Computed values

| compound | space group | system | method | remark | result |
|---|---|---|---|---|---|
| In2Ga3BP6 | Pmm2 | - | r2SCAN | - | density 4.316 g cm⁻³; average nearest-neighbor distance ⟨dNN⟩ 2.340 Å; lattice parameter a 3.819 Å; b-axis length 3.820 Å; lattice constant c 16.76 Å; avg. NN distance at the P site (4 neighbors) 2.371 Å |
| WMo2Se2Te4 | P-6m2 | (0001)-plane biaxial strain: -3% | rVV10 | - | strain energy per atom 23.49 meV atom⁻¹; average of the two in-plane principal stresses (tension taken as positive) -5.191 GPa |
| Ga4Al3P4As3 | R3m | - | HISS | - | computed VBM–CBM gap 2.22 eV |
| In4Al2PSb5 | P3m1 | +1.5% biaxial strain in the (0001) plane | r2SCAN | without LO-TO splitting | highest Γ-point phonon frequency 332 cm^-1 |